PBE run on NbVP2 in Imm2, (010) surface, 8.2 Å film finished: electron work function = 4.7 eV
r2SCAN+rVV10+SOC run on (100) HfPtGe₂ surface in Pmn2₁, 7.6 Å film finished: electron work function = 4.5 eV